CeRhIn (space group P-62m)
functional: linear response in PBEsol
electron-phonon mass enhancement parameter λ: 0.34

L12 ScRh3
functional: linear response in PBEsol
electron-phonon mass enhancement parameter λ: 0.42